Computed values

the LaIr (10-10) surface (P63/mmc) (film 11.5 angstroms in thickness) was studied in DFT-HSE06, where its N(E) within ~0.2 eV of E_F equals 0.435 states/eV per atom.

ZrNbNiSi2 (C2/m) was studied in DFT-r2SCAN, where its N(E) within ~0.2 eV of E_F equals 0.462 states/eV per atom.

the V5Pd7 (1 0 0) surface (C2/m) (film 8.1 angstroms in thickness) was studied in DFT (LDA), where its N(E) within ~0.2 eV of E_F equals 1.299 states/eV per atom.

The (110) surface of Ti4Ta4W3 (C2/m) (4.5 Å film) was studied in DFT-r2SCAN, where its N(E) within ~0.2 eV of E_F equals 1.303 states/eV per atom.

The (110) surface of LiTl (Pm-3m) (7.2 Å film) was studied in DFT-r2SCAN, where its N(E) within ~0.2 eV of E_F equals 0.433 states/eV per atom.

Within rMS-RPBEl, Pt5Pd4 (Immm) is found to have a N(E) within ~0.2 eV of E_F of 1.900 states/eV per atom.

Within DFT-r2SCAN, the YRh2Bi2 (0 1 0) surface (Pmmn) (film 7.1 angstroms in thickness) is found to have a N(E) within ~0.2 eV of E_F of 0.693 states/eV per atom.

the BaPd2GaSb (1 0 0) surface (P4/nmm) (film 6.9 angstroms in thickness) was studied in DFT-HSE06, where its N(E) within ~0.2 eV of E_F equals 0.530 states/eV per atom.

the Fe3Co2Ni3 (1 1 0) surface (P4mm) (film 5.2 angstroms in thickness) was studied in DFT-HSE06, where its N(E) within ~0.2 eV of E_F equals 0.197 states/eV per atom, its spin polarization ratio near the Fermi energy equals 5.19 % and its maximum site-projected spin moment equals 3.360 μB.

Within DFT-PBEsol, the Ba3CaMg (0 0 1) surface (Cmcm) (film 6.2 angstroms in thickness) is found to have a N(E) within ~0.2 eV of E_F of 1.325 states/eV per atom.

Within DFT (LDA), the Ti2CoGa (1 1 0) surface (P4/mmm) (film 5.9 angstroms in thickness) is found to have a N(E) within ~0.2 eV of E_F of 0.867 states/eV per atom.

the Cu3Zn (0001) surface (P63/mmc) (film 8.4 angstroms in thickness) was studied in DFT-r2SCAN, where its N(E) within ~0.2 eV of E_F equals 0.414 states/eV per atom.

Within DFT-r2SCAN, the Pd5Te (0 1 0) surface (C2/m) (film 7.9 angstroms in thickness) is found to have a N(E) within ~0.2 eV of E_F of 0.646 states/eV per atom.

Within DFT (LDA), Ca3Ni2Sn4 (C2/m) is found to have a N(E) within ~0.2 eV of E_F of 0.557 states/eV per atom.

Within DFT-r2SCAN, a (110) film of Ti2TaMo3 (about 9 Å thick) is found to have a N(E) within ~0.2 eV of E_F of 0.928 states/eV per atom.

BaCu4P2 (C2/m) was studied in DFT (LDA), where its N(E) within ~0.2 eV of E_F equals 0.366 states/eV per atom.

The (100) surface of Hf2Co2In (P4/mbm) (3.5 Å film) was studied in HSEsol, where its N(E) within ~0.2 eV of E_F equals 0.553 states/eV per atom.

MgRh2Si (Fm-3m) was studied in DFT (LDA), where its N(E) within ~0.2 eV of E_F equals 0.353 states/eV per atom and its Fermi velocity averaged over the Fermi surface equals 4.348 10⁵ m/s.

Within EV93, PtAgCu2 (P4/mmm) is found to have a N(E) within ~0.2 eV of E_F of 0.346 states/eV per atom and a Fermi velocity averaged over the Fermi surface of 7.959 10⁵ m/s.

Within DFT (LDA), ZrNbNiP (P21/m) is found to have a N(E) within ~0.2 eV of E_F of 0.803 states/eV per atom.

Within DFT-r2SCAN, the (100) surface of LaZnRhGe2 (I-4m2) (4.2 Å film) (remark: doubtful) is found to have a N(E) within ~0.2 eV of E_F of 0.669 states/eV per atom.

Within AM05, the BaCa2Mg2In2 (11-20) surface (R-3m) (film 12.7 angstroms in thickness) is found to have a N(E) within ~0.2 eV of E_F of 0.796 states/eV per atom.

The (11-20) surface of Y2SiSe (R-3m) (10.1 Å film) was studied in mBEEF, where its N(E) within ~0.2 eV of E_F equals 0.485 states/eV per atom.

Within r2SCAN+rVV10, the Ti4WRu3 (1 1 0) surface (P4/mmm) (film 4.3 angstroms in thickness) is found to have a N(E) within ~0.2 eV of E_F of 0.894 states/eV per atom.